indium zinc oxide (amorphous, 1 In per 2 Zn), O atom (bonded to 2 In and 2 Zn; 3.15 Å from the defect) at interstitial H (charge -1; as a hydroxyl; nearest metals Zn at 2.3 Å, In at 2.4 Å, Zn at 2.5 Å, Zn at 2.6 Å and In at 3.1 Å)
functional: LAK on r2SCAN geometries
remark: such values missed their lab check; a learned potential made the glass; it may ionize in a larger cell; metals trap two of the electrons, and in HSE06 such forms are almost never as stable as charge +1; includes a lasting rearrangement of the glass; the sign means little, as η is near 1
quadrupole coupling C_Q of ¹⁷O: 2.12 MHz

In-Ga-Zn oxide (amorphous, 2:1:3 metal atomic ratio), O atom (bonded to 2 Ga and 1 Zn at 1.84 to 1.97 Å), defect-free, melt-quenched sample 4
functional: r²SCAN
remark: such values missed their lab check; a learned potential made the glass
quadrupole coupling C_Q of ¹⁷O: 4.74 MHz
field-gradient asymmetry η: 0.51

indium zinc oxide (amorphous, 1 In per 3 Zn), O atom (bonded to 2 In and 2 Zn; 3.24 Å from the defect) at an O vacancy holding one H (charge -1; as H on metal; the missing O was bonded to 3 In and 1 Zn; nearest metals Zn at 1.8 Å, In at 1.9 Å, Zn at 2.0 Å, In at 2.8 Å and In at 3.7 Å)
functional: HSE06 on r2SCAN geometries
remark: such values missed their lab check; a learned potential made the glass; it may ionize in a larger cell; metals trap two of the electrons, and in HSE06 such forms are almost never as stable as charge +1; includes a lasting rearrangement of the glass
quadrupole coupling C_Q of ¹⁷O: 2.17 MHz

In-Ga-Zn oxide (amorphous, 2:3:1 metal atomic ratio), O atom (bonded to 1 In, 1 Ga and 1 Zn; 3.86 Å from the defect) at interstitial H (charge -1; as H on metal; nearest metals Zn at 1.6 Å, Ga at 1.7 Å, Ga at 3.2 Å, Ga at 3.5 Å and Zn at 3.6 Å)
functional: LAK on r2SCAN geometries
remark: such values missed their lab check; a learned potential made the glass; usually not the lowest form at this charge
quadrupole coupling C_Q of ¹⁷O: 4.77 MHz

In-Ga-Zn oxide (amorphous, 10:1:1 metal atomic ratio), O atom (bonded to 4 In; 3.76 Å from the defect) at interstitial H (charge +1; as a hydroxyl; nearest metals In at 2.7 Å, In at 2.7 Å, In at 2.9 Å, Zn at 3.1 Å and In at 3.1 Å)
functional: LAK on r2SCAN geometries
remark: such values missed their lab check; a learned potential made the glass
quadrupole coupling C_Q of ¹⁷O: 1.69 MHz

amorphous In-Ga oxide (In:Ga = 3:1), O atom (bonded to 3 In and 1 Ga; 3.35 Å from the defect) at an O vacancy with one H 3.7 Å away (charge -1; as H on metal; the missing O was bonded to 2 In and 1 Ga; the metals nearest to the vacant site are In at 2.0 Å, In at 2.0 Å, In at 3.4 Å, In at 3.4 Å and In at 3.5 Å)
functional: HSE06 on r2SCAN geometries
remark: such values missed their lab check; a learned potential made the glass; metals trap two of the electrons, and in HSE06 such forms are almost never as stable as charge +1
quadrupole coupling C_Q of ¹⁷O: 1.93 MHz

indium gallium oxide (amorphous, 2 In per 1 Ga), O atom (bonded to 3 In and 1 Ga; 2.48 Å from the defect) at interstitial H (charge +1; as a hydroxyl; nearest metals In at 2.6 Å, In at 2.6 Å, In at 2.8 Å, Ga at 2.8 Å and Ga at 3.0 Å)
functional: HSE06 on r2SCAN geometries
remark: such values missed their lab check; a learned potential made the glass
quadrupole coupling C_Q of ¹⁷O: -2.28 MHz

In-Ga-Zn oxide (amorphous, 1:2:1 metal atomic ratio), O atom (bonded to 2 In, 1 Ga and 1 Zn at 1.86 to 2.38 Å), defect-free, melt-quenched sample 6
functional: r²SCAN
remark: such values missed their lab check; a learned potential made the glass
quadrupole coupling C_Q of ¹⁷O: -3.55 MHz
field-gradient asymmetry η: 0.23

indium gallium oxide (amorphous, 1 In per 1 Ga), O atom (bonded to 3 In and 1 Ga at 2.09 to 2.51 Å), defect-free, melt-quenched sample 8
functional: HSE06 on r2SCAN geometries
remark: such values missed their lab check; a learned potential made the glass
quadrupole coupling C_Q of ¹⁷O: -3.83 MHz

indium zinc oxide (amorphous, 2 In per 1 Zn), O atom (bonded to 2 In and 1 Zn; 3.08 Å from the defect) at an O vacancy holding two H (charge 0; as two H on metals; the missing O was bonded to 4 In; nearest metals In at 1.7 Å, In at 2.4 Å, In at 2.4 Å, In at 2.8 Å and Zn at 3.7 Å)
functional: LAK on r2SCAN geometries
remark: such values missed their lab check; a learned potential made the glass; includes a lasting rearrangement of the glass
quadrupole coupling C_Q of ¹⁷O: 4.02 MHz

gallium zinc oxide (amorphous, 1 Ga per 1 Zn), O atom (bonded to 2 Ga and 2 Zn; 2.70 Å from the defect) at an O vacancy holding one H (charge -1; as H on metal; the missing O was bonded to 2 Ga and 1 Zn; nearest metals Ga at 1.2 Å, Ga at 1.8 Å, Zn at 2.1 Å, Ga at 3.4 Å and Ga at 3.7 Å)
functional: HSE06 on r2SCAN geometries
remark: such values missed their lab check; a learned potential made the glass; metals trap two of the electrons
quadrupole coupling C_Q of ¹⁷O: 3.10 MHz

In-Ga-Zn oxide (amorphous, 4:1:1 metal atomic ratio), O atom (bonded to 4 In at 2.16 to 2.41 Å), defect-free, melt-quenched sample 5
functional: HSE06 on r2SCAN geometries
remark: such values missed their lab check; a learned potential made the glass; the sign means little, as η is near 1
quadrupole coupling C_Q of ¹⁷O: -1.56 MHz

gallium zinc oxide (amorphous, 5 Ga per 1 Zn), O atom (bonded to 3 Ga at 1.89 to 1.97 Å), defect-free, melt-quenched sample 5
functional: r²SCAN
remark: such values missed their lab check; a learned potential made the glass
quadrupole coupling C_Q of ¹⁷O: 5.57 MHz
field-gradient asymmetry η: 0.05

In-Ga-Zn oxide (amorphous, 3:2:1 metal atomic ratio), O atom (bonded to 2 In and 2 Ga; 3.22 Å from the defect) at interstitial H (charge -1; as H on metal; nearest metals Zn at 1.7 Å, Zn at 1.8 Å, Ga at 3.1 Å, Zn at 3.1 Å and Ga at 3.2 Å)
functional: HSE06 on r2SCAN geometries
remark: such values missed their lab check; a learned potential made the glass; usually not the lowest form at this charge
quadrupole coupling C_Q of ¹⁷O: 3.12 MHz

gallium zinc oxide (amorphous, 2 Ga per 1 Zn), O atom (bonded to 3 Ga; to 4 Ga without the defect; 1.96 Å from the defect) at interstitial H (charge -1; as a hydroxyl; nearest metals Zn at 2.2 Å, Zn at 2.5 Å, Ga at 2.5 Å, Ga at 2.7 Å and Ga at 2.7 Å)
functional: r²SCAN
remark: such values missed their lab check; a learned potential made the glass; the structure isn't a minimum in HSE06; metals trap two of the electrons; includes a lasting rearrangement of the glass
quadrupole coupling C_Q of ¹⁷O: 4.13 MHz
field-gradient asymmetry η: 0.47

In-Ga-Zn oxide (amorphous, 5:1:3 metal atomic ratio), O atom (bonded to 2 In and 2 Zn; 3.46 Å from the defect) at an O vacancy (charge 0; the missing O was bonded to 2 In and 2 Zn; nearest metals Zn at 1.6 Å, Zn at 1.7 Å, In at 2.0 Å, In at 2.3 Å and Ga at 3.3 Å)
functional: LAK on r2SCAN geometries
remark: such values missed their lab check; a learned potential made the glass; the structure isn't a minimum in HSE06
quadrupole coupling C_Q of ¹⁷O: 2.48 MHz

In-Ga-Zn oxide (amorphous, 3:1:1 metal atomic ratio), O atom (bonded to 3 In; 3.78 Å from the defect) at an O vacancy (charge 0; the missing O was bonded to 2 In and 2 Zn; nearest metals Zn at 1.4 Å, Zn at 1.5 Å, In at 2.4 Å, In at 2.6 Å and Zn at 3.6 Å)
functional: LAK on r2SCAN geometries
remark: such values missed their lab check; a learned potential made the glass
quadrupole coupling C_Q of ¹⁷O: 5.72 MHz

gallium zinc oxide (amorphous, 1 Ga per 5 Zn), O atom (bonded to 4 Zn; 3.10 Å from the defect) at an O vacancy holding two H (charge +2; as one H on metal and a hydroxyl; the missing O was bonded to 4 Zn; nearest metals Zn at 1.9 Å, Zn at 1.9 Å, Zn at 2.3 Å, Zn at 2.9 Å and Zn at 3.1 Å)
functional: r²SCAN
remark: such values missed their lab check; a learned potential made the glass
quadrupole coupling C_Q of ¹⁷O: 2.84 MHz
field-gradient asymmetry η: 0.67

indium zinc oxide (amorphous, 5 In per 1 Zn), O atom (bonded to 2 In and 2 Zn; 3.66 Å from the defect) at an O vacancy holding two H (charge 0; as two H on metals; the missing O was bonded to 3 In; nearest metals In at 2.0 Å, In at 2.1 Å, In at 2.2 Å, In at 3.3 Å and Zn at 3.3 Å)
functional: LAK on r2SCAN geometries
remark: such values missed their lab check; a learned potential made the glass
quadrupole coupling C_Q of ¹⁷O: 3.13 MHz

amorphous In-Ga-Zn oxide (In:Ga:Zn = 3:1:2), O atom (bonded to 3 In; 2.47 Å from the defect) at an O vacancy (charge 0; the missing O was bonded to 3 In and 1 Ga; nearest metals In at 1.5 Å, Ga at 1.8 Å, In at 2.3 Å, In at 2.4 Å and Zn at 3.0 Å)
functional: r²SCAN
remark: such values missed their lab check; a learned potential made the glass; it may ionize in a larger cell
quadrupole coupling C_Q of ¹⁷O: 3.98 MHz
field-gradient asymmetry η: 0.33

amorphous In-Ga oxide (In:Ga = 1:2), O atom (bonded to 1 In and 2 Ga; 3.96 Å from the defect) at interstitial H (charge -1; as a hydroxyl; nearest metals Ga at 2.5 Å, In at 2.6 Å, Ga at 2.8 Å, In at 2.9 Å and Ga at 2.9 Å)
functional: LAK on r2SCAN geometries
remark: such values missed their lab check; a learned potential made the glass; metals trap two of the electrons, and in HSE06 such forms are almost never as stable as charge +1; includes a lasting rearrangement of the glass
quadrupole coupling C_Q of ¹⁷O: 4.89 MHz

indium gallium oxide (amorphous, 1 In per 5 Ga), O atom (bonded to 1 In and 3 Ga; to 3 Ga without the defect; 2.76 Å from the defect) at interstitial H (charge -1; as a hydroxyl; nearest metals In at 2.5 Å, Ga at 2.6 Å, Ga at 2.6 Å, In at 3.0 Å and Ga at 3.2 Å)
functional: HSE06 on r2SCAN geometries
remark: such values missed their lab check; a learned potential made the glass; metals trap two of the electrons, and in HSE06 such forms are almost never as stable as charge +1
quadrupole coupling C_Q of ¹⁷O: -3.43 MHz

In-Ga-Zn oxide (amorphous, 1:1:2 metal atomic ratio), O atom (bonded to 2 In and 2 Zn; 3.38 Å from the defect) at interstitial H (charge +1; as a hydroxyl; nearest metals Ga at 2.5 Å, In at 2.7 Å, Zn at 2.7 Å, Zn at 2.7 Å and Zn at 2.9 Å)
functional: r²SCAN
remark: such values missed their lab check; a learned potential made the glass
quadrupole coupling C_Q of ¹⁷O: 2.36 MHz
field-gradient asymmetry η: 0.38

In-Ga-Zn oxide (amorphous, 1:3:2 metal atomic ratio), O atom (bonded to 1 In, 1 Ga and 2 Zn; 3.85 Å from the defect) at interstitial H (charge -1; as a hydroxyl; nearest metals Ga at 2.3 Å, Zn at 2.5 Å, Zn at 3.0 Å, In at 3.2 Å and Zn at 3.4 Å)
functional: HSE06 on r2SCAN geometries
remark: such values missed their lab check; a learned potential made the glass; metals trap two of the electrons, and in HSE06 such forms are almost never as stable as charge +1
quadrupole coupling C_Q of ¹⁷O: 3.99 MHz